Computed values

Within LDA, a neutral Zn-site vacancy in trigonal MgZnSe2 in P3m1, #156 (36-atom cell, from the pure elements) (remark: doubtful: it includes the strain energy of another functional's geometry) is found to have a formation energy of 3.7 eV. Within r2SCAN, Hf incorporated on the La sublattice in NaCl-type LaTe (1 in 16) is found to have a substitution energy of 3.7 eV.